Calculated properties

[r2SCAN on HSE06 geometries] InP, nearest-neighbor V_P–H_i pair, charge +1, spin 1/2, about Cs symmetry, nucleus: P with 4 In at 2.56 Å, 6.54 Å from the atom with the most spin (remark: this charge is never the stable one; the isotropic part lacks core polarization): ³¹P isotropic hyperfine interaction a_iso = 32.3 MHz, dipolar ³¹P hyperfine coupling T (A∥ = A_iso + 2T) = 4.48 MHz
[PBEsol on HSE06 geometries] zinc-blende GaP [F-43m], Te on P's site next to a vacancy of Ga, charge +1, spin 3/2, about C3v symmetry, nucleus: P with 4 Ga at 2.36 to 2.37 Å, 3.79 Å from the atom with the most spin, mean of 3 alike (remark: the ground state is unsure; not a gapped ground state in this method; the isotropic part lacks core polarization; in a test radical the isotropic part was over 25% off the all-electron value): ³¹P isotropic hyperfine interaction a_iso = 13.2 MHz, dipolar ³¹P hyperfine coupling T (A∥ = A_iso + 2T) = 6.34 MHz
[DD-PBE0 on HSE06 geometries] 4H-SiC, nearest-neighbor Cl_C–P_Si pair, 4H polytype, charge -1, spin 1/2, on the hexagonal site of C and the quasi-cubic site of Si, about C1 symmetry, nucleus: P with 3 C at 1.80 to 1.81 Å and 3 Si at 2.47 to 2.48 Å, part of the defect, 4.19 Å from the atom with the most spin (remark: rough, as it's sensitive to the k-mesh; the isotropic part lacks core polarization): ³¹P isotropic hyperfine interaction a_iso = 1.48 MHz, dipolar ³¹P hyperfine coupling T (A∥ = A_iso + 2T) = 1.87 MHz